First-principles data

rhombohedral Ti3Ta5C4 (R3m) was studied in r2SCAN, where its interfacial work of adhesion to the α-alumina (0001) surface, computed with r2SCAN equals 1.09 J/m2 and its wetting ratio W_a/W_c on α-Al₂O₃(0001) from the r2SCAN meta-GGA equals 0.25. trigonal TiTaC (P-3m1) (partner: sapphire(0001)) was studied in r2SCAN, where its interfacial work of adhesion to the α-alumina (0001) surface, computed with r2SCAN equals 1.31 J/m2, its wetting ratio W_a/W_c on α-Al₂O₃(0001) from the r2SCAN meta-GGA equals 0.32 and its r2SCAN interface energy with α-Al2O3(0001) equals 2.60 J/m2.